According to LAK on r²SCAN geometries, a Ga atom (bonded to 4 O; 3.81 Å from the defect) at interstitial H (charge -1; as H on metal; nearest metals Ga at 1.5 Å, Zn at 2.1 Å, Ga at 2.5 Å, Ga at 2.8 Å and Ga at 2.9 Å) in amorphous Ga-Zn oxide (Ga:Zn = 5:1) (remark: such values missed their lab check; a learned potential made the glass; usually not the lowest form at this charge; the sign means little, as η is near 1) has a quadrupole coupling C_Q of ⁷¹Ga of 20.3 MHz. According to DFT-r2SCAN, a Ga atom (neighbours O at 1.82, 1.83 and 1.86 Å; H at 1.60 Å; nearest metal Ga at 2.95 Å; 1.6 Å from the defect) at an O vacancy holding two H (charge 0; as two H on metals; the missing O was bonded to 2 Ga and 1 Zn; nearest metals Ga at 1.7 Å, Ga at 1.9 Å, Zn at 2.0 Å, Zn at 3.0 Å and Ga at 3.1 Å) in a-Ga-Zn-O (cation ratio Ga:Zn = 2:1) (remark: such values missed their lab check; a learned potential made the glass) has a quadrupole coupling C_Q of ⁷¹Ga of 10.4 MHz and a field-gradient asymmetry η of 0.81. According to DFT-r2SCAN, a Ga atom (bonded to 4 O; 3.86 Å from the defect) at an O vacancy (charge 0; the missing O was bonded to 2 Ga and 1 Zn; nearest metals Ga at 1.3 Å, Ga at 1.5 Å, Zn at 3.1 Å, Ga at 3.9 Å and In at 3.9 Å) in reduced-density amorphous InGaZnO4 (ρ = 5.24 g cm⁻³) (remark: such values missed their lab check; a learned potential made the glass) has a quadrupole coupling C_Q of ⁷¹Ga of -7.7 MHz and a field-gradient asymmetry η of 0.66. At the HSE06 on r²SCAN geometries level, a Ga atom (neighbours O at 1.82, 1.97, 2.06 and 2.09 Å; H at 1.57 Å; nearest metal Ga at 3.12 Å; 1.57 Å from the defect) at an O vacancy holding one H (charge -1; as H on metal; the missing O was bonded to 3 Ga; nearest metals Ga at 1.4 Å, Ga at 1.7 Å, Ga at 2.1 Å, Ga at 3.1 Å and Ga at 3.5 Å) in amorphous Ga2O3 (remark: such values missed their lab check; a learned potential made the glass; metals trap two of the electrons) shows a quadrupole coupling C_Q of ⁷¹Ga of -48.8 MHz and a field-gradient asymmetry η of 0.20. At the HSE06 on r²SCAN geometries level, a Ga atom (bonded to 4 O at 1.82 to 1.86 Å) in a-In-Ga-O (cation ratio In:Ga = 1:5) (defect-free, quenched sample 4) (remark: such values missed their lab check; a learned potential made the glass) shows a quadrupole coupling C_Q of ⁷¹Ga of 28.5 MHz. According to LAK on r²SCAN geometries, a Ga atom (bonded to 4 O; 3.13 Å from the defect) at interstitial H (charge -1; as H on metal; nearest metals In at 1.9 Å, In at 2.1 Å, Zn at 2.7 Å, Zn at 2.9 Å and In at 3.1 Å) in amorphous In-Ga-Zn oxide (In:Ga:Zn = 5:1:6) (remark: such values missed their lab check; a learned potential made the glass; usually not the lowest form at this charge; the sign means little, as η is near 1) has a quadrupole coupling C_Q of ⁷¹Ga of 11.0 MHz. At the HSE06 on r²SCAN geometries level, a Ga atom (bonded to 4 O; 3.37 Å from the defect) at an O vacancy with one H 3.0 Å away (charge -1; as H on metal; the missing O was bonded to 2 Ga and 1 Zn; the metals nearest to the vacant site are Zn at 1.8 Å, In at 2.0 Å, In at 2.5 Å, Ga at 3.3 Å and Ga at 3.5 Å) in amorphous In-Ga-Zn oxide (In:Ga:Zn = 2:3:1) (remark: such values missed their lab check; a learned potential made the glass; metals trap two of the electrons, and in HSE06 such forms are almost never as stable as charge +1; includes a lasting rearrangement of the glass) shows a quadrupole coupling C_Q of ⁷¹Ga of 13.2 MHz. At the HSE06 on r²SCAN geometries level, a Ga atom (neighbours O at 1.88, 1.91, 1.92 and 1.93 Å; H at 1.72 Å; nearest metal Ga at 2.83 Å; 1.72 Å from the defect) at interstitial H (charge -1; as H on metal; nearest metals Ga at 1.7 Å, In at 2.1 Å, Ga at 2.5 Å, Ga at 3.1 Å and Ga at 3.4 Å) in amorphous In-Ga oxide (In:Ga = 1:2) (remark: such values missed their lab check; a learned potential made the glass; usually not the lowest form at this charge) shows a quadrupole coupling C_Q of ⁷¹Ga of 23.3 MHz and a field-gradient asymmetry η of 0.33. According to LAK on r²SCAN geometries, a Ga atom (bonded to 4 O; 3.00 Å from the defect) at interstitial H (charge +1; as a hydroxyl; nearest metals Ga at 2.5 Å, Zn at 2.5 Å, Zn at 2.6 Å, In at 2.8 Å and Ga at 3.0 Å) in amorphous In-Ga-Zn oxide (In:Ga:Zn = 1:2:1) (remark: such values missed their lab check; a learned potential made the glass) has a quadrupole coupling C_Q of ⁷¹Ga of 13.3 MHz. According to HSE06 on r²SCAN geometries, a Ga atom (bonded to 5 O at 1.88 to 2.11 Å) in a-In-Ga-O (cation ratio In:Ga = 2:1) (defect-free, quenched sample 6) (remark: such values missed their lab check; a learned potential made the glass) has a quadrupole coupling C_Q of ⁷¹Ga of -20.1 MHz. At the HSE06 on r²SCAN geometries level, a Ga atom (bonded to 4 O; 2.86 Å from the defect) at interstitial H (charge +1; as a hydroxyl; nearest metals Zn at 2.4 Å, Zn at 2.6 Å, Zn at 2.8 Å, Ga at 2.9 Å and In at 3.0 Å) in amorphous In-Ga-Zn-O (In:Ga:Zn = 1:1:2) (remark: such values missed their lab check; a learned potential made the glass; includes a lasting rearrangement of the glass) shows a quadrupole coupling C_Q of ⁷¹Ga of 15.9 MHz. According to DFT-r2SCAN, a Ga atom (bonded to 4 O; 3.40 Å from the defect) at interstitial H (charge -1; as a hydroxyl; nearest metals Zn at 2.4 Å, Zn at 2.4 Å, Zn at 2.7 Å, Zn at 2.9 Å and Ga at 3.3 Å) in a-Ga-Zn-O (cation ratio Ga:Zn = 1:2) (remark: such values missed their lab check; a learned potential made the glass; metals trap two of the electrons, and in HSE06 such forms are almost never as stable as charge +1; includes a lasting rearrangement of the glass) has a quadrupole coupling C_Q of ⁷¹Ga of -8.9 MHz and a field-gradient asymmetry η of 0.88. At the DFT-r2SCAN level, a Ga atom (bonded to 4 O; 3.63 Å from the defect) at an O vacancy holding two H (charge 0; as two H on metals; the missing O was bonded to 1 In, 1 Ga and 2 Zn; nearest metals Zn at 1.9 Å, Zn at 2.0 Å, In at 2.2 Å, Ga at 2.3 Å and Ga at 3.6 Å) in amorphous In-Ga-Zn-O (In:Ga:Zn = 1:4:1) (remark: such values missed their lab check; a learned potential made the glass; includes a lasting rearrangement of the glass) shows a quadrupole coupling C_Q of ⁷¹Ga of 24.5 MHz and a field-gradient asymmetry η of 0.54. According to LAK on r²SCAN geometries, a Ga atom (bonded to 4 O; 2.90 Å from the defect) at an O vacancy holding two H (charge +2; as one H on metal and a hydroxyl; the missing O was bonded to 1 Ga and 3 Zn; nearest metals Ga at 1.6 Å, Zn at 2.1 Å, Zn at 2.1 Å, Zn at 2.6 Å and In at 3.4 Å) in amorphous In-Ga-Zn-O (In:Ga:Zn = 1:3:6) (remark: such values missed their lab check; a learned potential made the glass) has a quadrupole coupling C_Q of ⁷¹Ga of -11.9 MHz. According to HSE06 on r²SCAN geometries, a Ga atom (bonded to 4 O; 3.37 Å from the defect) at interstitial H (charge +1; as a hydroxyl; nearest metals Ga at 2.3 Å, Ga at 2.3 Å, Zn at 2.4 Å, Ga at 2.7 Å and Zn at 3.0 Å) in a-Ga-Zn-O (cation ratio Ga:Zn = 1:1) (remark: such values missed their lab check; a learned potential made the glass; includes a lasting rearrangement of the glass) has a quadrupole coupling C_Q of ⁷¹Ga of 19.1 MHz. At the HSE06 on r²SCAN geometries level, a Ga atom (bonded to 4 O; 3.31 Å from the defect) at interstitial H (charge -1; as H on metal; nearest metals Ga at 1.8 Å, In at 2.1 Å, In at 2.3 Å, In at 3.0 Å and Ga at 3.3 Å) in amorphous In-Ga oxide (In:Ga = 1:1) (remark: such values missed their lab check; a learned potential made the glass; usually not the lowest form at this charge) shows a quadrupole coupling C_Q of ⁷¹Ga of 18.6 MHz.